First-principles data

Q: What does r2SCAN+rVV10 give for Cs₂PbBr₃F [Immm]?
A: The distance to the next valence band is 1.54 eV.

Task: estimate the DFT (r2SCAN) result for LaAuO3 [P21/m].
Answer: distance to the next valence band 0.26 eV

Q: What does DFT (r2SCAN) give for PrY₃V₄O₁₆ [C222]?
A: The distance to the next valence band is 0.02 eV.

Task: estimate the DFT (r2SCAN) result for BaGeTeO₆ [P312].
Answer: distance to the next valence band 0.03 eV

Task: estimate the r2SCAN+rVV10 result for ScH₂Br₃ [P6₃/mmc].
Answer: distance to the next valence band 0.31 eV

Q: What does DFT (r2SCAN) give for KNa₂SbF₆ [R3]?
A: The distance to the next valence band is 2.04 eV.

Task: estimate the r2SCAN+rVV10 result for SrCaSe2 [P63/mmc].
Answer: distance to the next valence band 0.21 eV

Q: What does DFT (r2SCAN) give for RbAcW₂O₈ [C2/m]?
A: The distance to the next valence band is 0.07 eV.

Task: estimate the r2SCAN+rVV10 result for K₂Bi₈Se₁₃ [C2/m].
Answer: distance to the next valence band 0.01 eV

Task: estimate the r2SCAN+rVV10 result for Cu₂CdSnTe₄ [I4̄2m].
Answer: distance to the next valence band 0.00 eV

Task: estimate the r2SCAN+rVV10 result for AgScP₂Se₆ [P3̄1c].
Answer: distance to the next valence band 0.00 eV

Task: estimate the DFT (r2SCAN) result for BiInGa₂S₆ [C2/c].
Answer: distance to the next valence band 0.20 eV

Q: What does r2SCAN+rVV10 give for In₂SnS₅ [P1]?
A: The distance to the next valence band is 0.23 eV.

Q: What does DFT (r2SCAN) give for platinum(IV) pyrophosphate [P1̄]?
A: The distance to the next valence band is 0.20 eV.

Q: What does r2SCAN+rVV10 give for Ba₄As₂S [I4̄2d]?
A: The distance to the next valence band is 0.00 eV.

Q: What does DFT (r2SCAN) give for Na₂PO₃F [P2₁2₁2₁]?
A: The distance to the next valence band is 0.00 eV.

Q: What does DFT (r2SCAN) give for ordered Na₁.₅Li₀.₅ZrS₃ [C2/m]?
A: The distance to the next valence band is 0.00 eV.

Task: estimate the DFT (r2SCAN) result for Ga₃SiCN₃ [Pm].
Answer: distance to the next valence band 0.08 eV

Q: What does DFT (r2SCAN) give for Na₆CaO₄ [P6₃mc]?
A: The distance to the next valence band is 0.00 eV.

Q: What does r2SCAN+rVV10 give for CsSb₂S₄ [P1̄]?
A: The distance to the next valence band is 0.36 eV.

Task: estimate the DFT (r2SCAN) result for Na₃MoO₃N [Pmn2₁].
Answer: distance to the next valence band 0.00 eV

Task: estimate the r2SCAN+rVV10 result for C12H16N2O12 [P-1].
Answer: distance to the next valence band 0.05 eV

Task: estimate the r2SCAN+rVV10 result for K₂BaThSe₄ [P2/m].
Answer: distance to the next valence band 0.04 eV

Q: What does r2SCAN+rVV10 give for AgAuGa₂Se₄ [I4̄]?
A: The distance to the next valence band is 0.20 eV.